Formula & Symmetry & System & lab value & Functional & Remark & Magnetic moment [μB/atom] \\
\hline
cubic CoPt intermetallic & Pm-3m, #221 & - & CoPt (CuAu type, P4/mmm): saturation moment per atom 1 μB (0 K, ordered state) & DFT-PBEsol & - & 1.16 \\
LuSc2Mn3O9 & P63cm & - & - & DFT (r2SCAN) & - & 0.00 \\
tetragonal Li5NiOF5 & P4/mmm, #123 & - & - & DFT (r2SCAN) & - & 0.00 \\
Fe4O5 & Cmcm & - & - & DFT-PBE & - & 1.56 \\
rhombohedral strontium lanthanum ruthenium oxide (Sr2LaRuO6) & R-3, #148 & - & - & PW91 & not the ground state & 0.30 \\
CdCl2-type NiCl2 & R-3m & -1% biaxial strain in the (0001) plane & - & r2SCAN+rVV10 & - & 0.67 \\
orthorhombic monocalcium ferrite & Cmcm, #63 & under uniaxial strain of +1% in the [001] direction & - & DFT-PBEsol & - & 1.06 \\
CoPd & P4/mmm & - & CoPd (phase not stated): saturation moment per atom 1.16 μB & DFT-PBEsol & - & 1.12 \\
vanadium tungsten selenide (VWSe4) & - & sheet, strained +4% along both in-plane axes & - & vdW-DF-cx & - & 0.05 \\
H12CuSnN2O6 & P-1 & +3% biaxial strain in the (100) plane & - & hybrid DFT (HSE06) & - & 0.05 \\
orthorhombic FePtPdNi intermetallic & Pmmm, #47 & under biaxial strain of -3.6% in the (010) plane, other dimensions fixed & - & DFT-PBE & - & 1.16 \\
tetragonal potassium cobalt trifluoride & P4/mmm, #123 & 6 GPa & - & DFT (LDA) & - & 0.00 \\